DFT results

formula  symmetry  functional  mean atomic volume [Å³ per atom]
Ca4Au2AsP  P2/m  PBEsol  25.9